crystal & case & functional & remark & ⁷¹Ga quadrupole coupling C_Q (eQV_zz/h) [MHz] \\
\hline
melt-quenched amorphous InGaZnO$_4$ (quench rate 270 K/ps) & Ga atom (bonded to 4 O; 3.48 Å from the defect) at an O vacancy holding one H (charge -1; as H on metal; the missing O was bonded to 2 In and 2 Zn; nearest metals Zn at 1.8 Å, In at 2.1 Å, Zn at 2.1 Å, In at 2.4 Å and Ga at 3.3 Å) & LAK on r2SCAN geometries & such values missed their lab check; a learned potential made the glass; it may ionize in a larger cell; metals trap two of the electrons, and in HSE06 such forms are almost never as stable as charge +1; the sign means little, as η is near 1 & -11.6 \\